{"formula": "diamond cubic Si", "case": "cadmium substitutional, charge +1, spin 3/2, about Td symmetry, nucleus: Cd with 4 Si at 2.58 Å, part of the defect and with the most spin", "xc": "HSE06 hybrid DFT", "remark": "the isotropic part lacks core polarization", "principal ¹¹¹Cd hyperfine value (smallest in size) [MHz]": 185, "principal ¹¹¹Cd hyperfine value (middle in size) [MHz]": 185, "principal ¹¹¹Cd hyperfine value (largest in size) [MHz]": 185}
{"formula": "gaseous Cu(nacnac)(CO)⁻", "case": "doublet, anion of: carbonyl(N,N'-dimethyl-2,4-pentanediiminato)copper", "xc": "ωB97X-D3(BJ)", "remark": "more diffuse functions might bind the anion more; the ion is at best metastable", "charge on the Cu atom from Hirshfeld population analysis (HPA) [e]": 0.25, "Hirshfeld charge on the N,N'-dimethyl-2,4-pentanediiminato ligand [e]": -0.63, "sum of Hirshfeld atomic charges over the CO ligand [e]": -0.61, "Hirshfeld spin density on Cu": 0.20, "Hirshfeld spin population on the N,N'-dimethyl-2,4-pentanediiminato ligand": 0.06, "integrated spin density on the CO ligand (Hirshfeld partitioning)": 0.73}
{"formula": "initially bare Ru(10-10), after adsorbing 8.7 O per nm²", "case": "0.92 nm² cell", "xc": "rev-vdW-DF2//r2SCAN+rVV10", "remark": "r2SCAN+rVV10 missed its lab check on level shifts; r2SCAN+rVV10's magnetism here may be an artefact", "E_vac − EF [eV]": 6.25, "work function change relative to the unmodified surface [eV]": 1.23}
{"formula": "In-Ga-Zn oxide (amorphous, 2:1:3 metal atomic ratio)", "case": "O atom (of a hydroxyl; neighbours Zn at 2.01 Å (which has 4 O), Zn at 2.12 Å (4 O), In at 2.34 Å (5 O); H at 0.972 Å; 0.97 Å from the defect) at interstitial H (charge -1; as a hydroxyl; nearest metals Zn at 2.4 Å, Zn at 2.6 Å, In at 2.7 Å, In at 2.7 Å and Zn at 2.8 Å)", "xc": "HSE06 on r2SCAN geometries", "remark": "such values missed their lab check; a learned potential made the glass; it may ionize in a larger cell; metals trap two of the electrons, and in HSE06 such forms are almost never as stable as charge +1; includes a lasting rearrangement of the glass", "¹⁷O QCC (C_Q) [MHz]": -5.58, "quadrupolar asymmetry parameter ηQ": 0.44}
{"formula": "unsupported (001) nanosheet comprising 7 cationic layers of m-Hf0.5Zr0.5O2 (P21/c)", "case": "alternating Hf and Zr planes, bare surfaces", "xc": "LDA on r2SCAN+rVV10 geometries", "remark": "not checked against measurements", "surface energy γ (mean of both faces) [J/m2]": 1.9, "energy above the bulk monoclinic (P21/c) polymorph [meV per cation]": 454.2, "bulk energy of the parent phase with respect to monoclinic P21/c bulk [meV per cation]": 0.3, "magnitude of the vacuum-level step across the film [eV]": 0.09}
{"formula": "α-cristobalite SiO2(101) with 4.9 single silanols per nm²", "case": "C atom (in C2H5Cl3Ta; bonded to 3 H and C) of the adsorbed product of the step O-TaCl4* + BEt3 → O-TaEtCl3* + BEt2Cl (earlier: TaCl5 binds at O-H and loses Cl as HCl), coverage 0.61 per nm²", "xc": "PBEsol ΔSCF on r2SCAN+rVV10 geometries", "remark": "its lab check passed, but had no case like this; the product may have lower forms", "BE(C 1s) relative to E_vac of the surface prior to adsorption (single-line experimental calibration) [eV]": 290.29}
{"formula": "rutile TiO2 with 1 Sc for Ti and 1 F for O in 16 formula units", "case": "lowest arrangement found, stress-free, space group Cm, the ideal rutile cell's axes a ≤ b, single domain at 0 K and fixed strain", "xc": "DFT-LDA", "remark": "the same calculation in r2SCAN+rVV10 missed its lab check; functionals disagree on how polar it is; the cell is polar, so this may be a frozen ferroelectric's response; undoped rutile TiO2 comes out much too soft", "average static permittivity ⟨εs⟩": 251, "static dielectric tensor component εaa": 195, "zero-frequency dielectric constant for E ∥ b": 195, "εc(0)": 362}
{"formula": "InGaZnO4", "sg": "P2/m, No. 10", "case": "aluminum–hydrogen defect pair (Al_Ga–H_i), Ga and Zn ordered in rows, charge +1, C1 but nearly Cs symmetry, local vibrational mode: the 2nd highest of 4, a bend or wag of H across its bond to O", "xc": "r2SCAN meta-GGA", "kinetic energy distribution (KED) fraction for the H atom in the defect": 0.86, "mode kinetic energy fraction on O at 0.97 Å from the defect's H": 0.06, "kinetic energy distribution (KED) fraction for the Al atom in the defect": 0.03}
{"formula": "Gd-doped monoclinic HfO2 (P21/c) with Gd on 6.25% of cation sites and charge-compensating vacancies on 1.56% of O sites", "case": "in-plane cell vectors of the polar phase's (001) plane scaled by +3% biaxial strain, own orientation of lowest energy, one special quasi-random Hf30Gd2O63 cell", "xc": "r2SCAN+rVV10", "effective coordination number of gadolinium": 6.7, "average first-shell bond length of Gd [Å]": 2.300, "effective coordination number of hafnium": 6.5, "average first-shell bond length of Hf [Å]": 2.128, "effective coordination number of oxygen": 3.4, "average first-shell bond length of O [Å]": 2.136}
{"formula": "the gas-phase dissociation (SiMeCl2)2⁻ → CH3SiCl2SiCl2CH2 + H⁻", "case": "parent molecule: 1,1,2,2-tetrachloro-1,2-dimethyldisilane", "xc": "ωB97M-V//ωB97X-D3(BJ)", "remark": "not checked against measurements", "ΔE of dissociation at 0 K [eV]": 4.12}
{"formula": "the gas-phase dissociation SiH3(NHtBu) → SiH3 + NHtBu", "xc": "CCSD(T)//ωB97X-D3(BJ)", "remark": "not checked against measurements", "bond dissociation energy at 0 K [eV]": 4.11}
{"formula": "β-Si3N4", "case": "sulfur replacing nitrogen, at the N site with 3 Si neighbors (average distance 1.73 Å), spin moment 0 μB in the +1 charge state and 1 μB in the 0 charge state", "xc": "r2SCAN meta-GGA", "remark": "one charge is never the lowest (negative U); one vibration describes it poorly; from an extrapolated curve; such values missed their lab check", "Huang–Rhys factor S for relaxation in charge state 0 from the geometry of charge state +1": 53}
{"formula": "antifluorite Rh2As", "xc": "r2SCAN meta-GGA", "unit-cell parameter a [Å]": 5.692, "expt.": "a = 5.678 Å (α, anti-CaF2 type (C1))"}
{"formula": "monoclinic HfO2", "sg": "P21/c", "case": "C on O's site next to Mg on Hf's site, charge +1, at a 3-fold site of O, C1 symmetry, local vibrational mode: the only one", "xc": "RPBE at r2SCAN's lattice", "remark": "its lab check passed, but had no case like this", "harmonic frequency ω [cm-1]": 999}
{"formula": "Ir(111) under a methylated silica monolayer that faces it with 4 methyl groups per Si8O12 cell", "case": "low-k model surface", "xc": "r2SCAN+rVV10", "remark": "an idealized interface", "Ir-C distance of closest approach [Å]": 3.42, "Ir-H distance of closest approach [Å]": 2.69, "Ir-O distance of closest approach [Å]": 5.14, "Ir-Si distance of closest approach [Å]": 5.10, "work function including the monolayer's own dipole [eV]": 4.98, "Bader charge of the monolayer per cell [e]": -0.02}
{"formula": "monoclinic Ga2O3", "case": "sodium replacing gallium, charge -2, on the Ga site with 6 O at 1.94 to 2.07 Å, atom: O with 2 Ga at 1.78 Å and 1 Na at 2.11 Å, 2.1 Å from the defect", "xc": "r2SCAN meta-GGA", "net Bader charge on O in the ground state [e]": -1.30, "change in O Bader charge relative to the perfect crystal [e]": 0.00}
{"formula": "LiNbO3", "sg": "R3c, No. 161", "case": "LiNbO3 structure, under uniaxial compressive stress along [2-1-10]", "xc": "RPBE", "remark": "not checked against measurements", "ideal compressive strength σc (first local maximum in true stress) [GPa]": 13.0, "compressive ε_eng at σ_peak [%]": 10.4}
{"formula": "NiAl", "sg": "Pm-3m, No. 221", "case": "migration of the chlorine interstitial, p(HCl) = p(H2) = 1 bar, assuming a dilute solution and no compound formation", "xc": "RPBE + harmonic transition-state theory on rescaled r2SCAN geometries and vibrations", "remark": "not checked against measurements; the small cell strains the interstitial, raising its energy; the small cell strains the saddle, raising its energy", "log10 P (permeability in atoms/m/s, T = 100 °C)": -72.6, "log10 P (permeability in atoms/m/s, T = 400 °C)": -32.5, "log10 P (permeability in atoms/m/s, T = 800 °C)": -13.8}
{"formula": "gas-phase reaction MoO2I2 → MoO2I + I", "xc": "r2SCAN+rVV10//PBE0-D3(BJ)", "remark": "not checked against measurements", "reaction enthalpy at 298 K [kJ mol⁻¹]": 295.6}
{"formula": "V_O near the interfaces of SiO2 on the two polar faces of 4H-SiC", "case": "3.4 Å into a-SiO2 from interface 1, SiO2/4H-SiC(0001) (Si face), 2 Si neighbors", "xc": "HSE06 hybrid DFT", "remark": "one site in one model; shallow levels aren't counted", "most stable defect charge state at the valence-band edge of 4H-SiC [e]": 2, "q(EF = EC), 4H-SiC [e]": 0.00}
{"formula": "O vacancy near the amorphous HfO2/amorphous In2O3 interface", "case": "5.4 Å into the amorphous HfO2 from interface 1, total charge +2, reaction: H in the O vacancy + H on a nearby anion → the vacancy + H2", "xc": "HSE06 + transition-state theory with a kT/h prefactor", "remark": "one path at one site in one model; an end point may not be fully relaxed; may include a change elsewhere in the stack; more than one step, with one saddle converged; not checked against measurements", "log₁₀ of the forward reaction rate (s⁻¹) including zero-point energy at 125 °C": -0.5, "log₁₀ of the forward reaction rate (s⁻¹) including zero-point energy at 400 °C": 5.2, "common logarithm of the zero-point-corrected back-reaction rate in s⁻¹ at 125 °C": 8.0, "common logarithm of the zero-point-corrected back-reaction rate in s⁻¹ at 400 °C": 10.2}
{"formula": "H at an interstitial site in amorphous In-Ga-Zn oxide (In:Ga:Zn = 5:1:6 at. ratio)", "xc": "DD-PBE0", "remark": "a learned potential made the glass; not checked against measurements; some of its traps are shallow in r2SCAN, and may ionise in a larger cell", "std. dev. of the charge-state transition level ε(+1/-1) over sites [eV]": 0.21, "site-to-site variation (standard deviation) of the +1/-1 level, after any energetically favourable hop at each charge [eV]": 0.19}
{"formula": "Co", "sg": "P63/mmc", "case": "in compression along [10-10], other stresses relaxed", "xc": "GGA-PBEsol", "transverse strain along [-12-10] at 9% compressive strain [%]": 8.1, "transverse strain along [-12-10] at 9.2% compressive strain [%]": 8.7, "transverse strain along [-12-10] at 9.5% compressive strain [%]": 9.4, "transverse strain along [-12-10] at 10% compressive strain [%]": 13.1}
{"formula": "Mo", "sg": "Im-3m", "case": "free-standing 0.67 nm thick (110) film, 3 atomic layers, with 7.1 N atoms/nm² adsorbed in an ordered layer on the top face, 300 K, current along [001]", "xc": "PBEsol on rescaled r2SCAN geometries", "remark": "not checked against measurements", "ballistic Landauer conductance per width [G₀/nm]": 8.13, "G_ballistic/A [×10¹⁵ S/m²]": 0.949, "area-normalized ballistic conductance relative to bulk": 0.723, "relative conductivity σ/σ_bulk (constant-τ approximation, same τ for both)": 0.493, "G_bal/G_bal,clean along the same crystal direction": 0.612}
{"formula": "Sn + Au system (two neutral atoms in free space)", "case": "lowest-energy electronic state found", "xc": "scalar-relativistic r2SCAN", "energy separation of the two lowest-lying electronic configurations found at an internuclear distance of 0.4 Å [eV]": 0.61, "energy separation of the two lowest-lying electronic configurations found at an internuclear distance of 0.5 Å [eV]": 0.07, "energy separation of the two lowest-lying electronic configurations found at an internuclear distance of 0.6 Å [eV]": 0.62, "energy separation of the two lowest-lying electronic configurations found at an internuclear distance of 1.2 Å [eV]": 0.12, "energy separation of the two lowest-lying electronic configurations found at an internuclear distance of 1.4 Å [eV]": 0.23, "energy separation of the two lowest-lying electronic configurations found at an internuclear distance of 1.5 Å [eV]": 0.42}
{"formula": "zincblende AlN with 50% Cr cation substitution", "case": "zero stress, one Al24Cr24N48 special quasirandom structure (SQS)", "xc": "GGA-PBEsol", "remark": "not checked against measurements; an electronic state is unsure", "a lattice parameter [Å]": 4.380}
{"formula": "gas-phase dissociative ionization e⁻ + iPr-amd → CH3CNCH(CH3)2⁺ + NiPr + 2 e⁻", "case": "parent molecule: the neutral radical of the N,N'-diisopropylacetamidinato ligand", "xc": "PBE0-D3(BJ)//ωB97X-D3(BJ)", "remark": "not checked against measurements", "thermochemical threshold at 0 K [eV]": 8.94}
{"formula": "the gas-phase reaction AlEt3 + HF → AlEt2F + C2H6", "xc": "ωB97M-V//PBE0-D3(BJ)", "reaction enthalpy at 298 K [kJ mol⁻¹]": -202.7, "ΔG (298 K, 1 bar) [kJ mol⁻¹]": -207, "ΔG (500 K, 1 bar) [kJ mol⁻¹]": -211, "ΔG (700 K, 1 bar) [kJ mol⁻¹]": -214}
{"formula": "aqueous cleavage of the Ga-N bond of Ga(OH)2(H2O)-NHGa(OH)2(H2O) (a cluster model of GaN) by H2O2 (keeping its O-O bond)", "case": "extra explicit waters: 3, etchant: 1 M, path: new group binds to the metal first", "xc": "B3LYP-D4/C-PCM", "remark": "this method missed its lab check; the metal has fewer neighbors than in many solids, so may react far more easily than its film; the metal may hold too few waters; ωB97M-V's barriers on metals are below measured ones; forms with a further bridge, which can be much lower, were left out", "rise in G at 25 °C evaluated between the same two points as the ωB97M-V barrier [kJ mol⁻¹]": 78.7}
{"formula": "C", "sg": "Fd-3m, No. 227", "case": "magnesium substitutional, charge state +1, 3 unpaired electrons, free-carrier scattering neglected, defect concentration 1 × 10²⁰ cm⁻³", "xc": "HSE06 (partly with r2SCAN force constants) + T-matrix and Boltzmann transport", "remark": "the same calculation in r2SCAN missed its lab check on dopants that give free carriers; leaves out scattering by the defect's spin or reorientation; from a small supercell, whose images affect the defect strongly", "mean inverse phonon lifetime at 4 THz from the defect mass difference alone [ns⁻¹]": 0.045, "mean inverse phonon lifetime at 6 THz from the defect mass difference alone [ns⁻¹]": 0.26, "mean inverse phonon lifetime at 8 THz from the defect mass difference alone [ns⁻¹]": 0.97, "mean inverse phonon lifetime at 12 THz from the defect mass difference alone [ns⁻¹]": 9.3, "mean inverse phonon lifetime at 16 THz from the defect mass difference alone [ns⁻¹]": 61, "mean inverse phonon lifetime at 24 THz from the defect mass difference alone [ns⁻¹]": 48}
{"formula": "wurtzite ZnO", "sg": "P63mc, No. 186", "case": "nitrogen replacing oxygen, charge +2, spin 1/2, about Cs symmetry, nucleus: Zn with 4 O at 1.97 to 1.99 Å, 5.01 Å from the atom with the most spin, mean of 2 alike", "xc": "HSE06 hybrid DFT", "remark": "this charge is never the stable one; the isotropic part lacks core polarization", "⁶⁷Zn isotropic hyperfine interaction A_iso [MHz]": 0.96, "b(⁶⁷Zn) (hyperfine convention A∥ = a + 2b) [MHz]": 0.16}
{"formula": "[ZrF3(H2O)5]⁺ cation in water", "case": "singlet, square-antiprismatic coordination", "xc": "ωB97M-V/SMD//B3LYP-D4 with 12 explicit outer waters", "total outer-water charge (IAO) [e]": 0.53}